crystal	space group	theory	remark	ΔH_mix relative to LaInTe₂ (R3m) and AlInTe₂ (R3m) [meV atom⁻¹]
La₂AlIn₃Te₆	Cm	PET-OMat-S (machine-learned potential)	doubtful: the cell and its end members may not have kept one structure	47.49